DFT results

PBE0 predicts that Ga substituting for In in InAl4P3Sb2 [R3m] (1 in 4) has a calculated widest band gap in the vicinity of the Fermi level of 1.818 eV and a calculated occupied-unoccupied gap of 1.818 eV.

r2SCAN0 predicts that OsRb2O2F4 [C2/m] (remark: doubtful) has a calculated widest band gap in the vicinity of the Fermi level of 4.244 eV.

HSE06+D3(BJ) gives a Te-for-S substitution in tin(IV) sulfide [C2/m] (on 1 of 24 sublattice sites) a calculated widest band gap in the vicinity of the Fermi level of 2.667 eV and a calculated occupied-unoccupied gap of 2.667 eV. Measurements on undoped SnS2 (P-3m1) find a band gap of 2.28 eV (single crystal, 300 K, indirect, XPS and IPES).

HSEsol predicts that ordered Ge0.5Si0.5C [R3m] has a calculated widest band gap in the vicinity of the Fermi level of 1.068 eV and a calculated occupied-unoccupied gap of 1.068 eV.

DFT (r2SCAN) predicts that a Ga-for-Ge substitution (next to 3 S) in ordered GeS0.2Se0.6Te0.2 [R3m] (on 1 of 20 sublattice sites) has a calculated widest band gap in the vicinity of the Fermi level of 0.363 eV and a calculated occupied-unoccupied gap of 0.000 eV.

DD-r2SCANH+SOC predicts that a W-for-Cr substitution (site 1 of 2) in silver(I) dichromate [P-1] (on 1 of 8 sublattice sites) (remark: doubtful: the cells may differ in a second way, such as a distortion that only some of them made, so their differences needn't come from the stated change) has a calculated widest band gap in the vicinity of the Fermi level of 2.536 eV and a calculated occupied-unoccupied gap of 2.536 eV.

hybrid DFT (HSE06) gives a Bi-for-S substitution (site 1 of 3) in indium(III) sulfide [P-1] (on 1 of 18 sublattice sites) a calculated widest band gap in the vicinity of the Fermi level of 0.515 eV and a calculated occupied-unoccupied gap of 0.000 eV. When undoped In2S3 (β, I41/amd) is measured, the band gap is 2.0 eV (direct).

DFT (r2SCAN) predicts that a neutral C vacancy (site 1 of 6) in SnSi5C6 [Cm] (36 atoms per supercell) has a calculated widest band gap in the vicinity of the Fermi level of 0.423 eV and a calculated occupied-unoccupied gap of 0.423 eV.

hybrid DFT (HSE06) predicts that a neutral Ga-on-In antisite in InGaB2N4 [I-42m] (72-atom cell) has a calculated widest band gap in the vicinity of the Fermi level of 3.439 eV and a calculated occupied-unoccupied gap of 3.439 eV.

RS-DDH gives a neutral Bi-on-P antisite in CaMg2PBi [P3m1] (45-atom cell) (remark: doubtful: the step to a band edge, which was taken from another method's bands, may not hold here) a calculated widest band gap in the vicinity of the Fermi level of 1.189 eV and a calculated occupied-unoccupied gap of 1.189 eV.

hybrid DFT (HSE06) gives Al3Ga3As5Sb [Pm] a calculated widest band gap in the vicinity of the Fermi level of 1.161 eV and a calculated occupied-unoccupied gap of 1.161 eV.

WC gives Ga4N3P [I-42m] a calculated widest band gap in the vicinity of the Fermi level of 0.745 eV and a calculated occupied-unoccupied gap of 0.745 eV.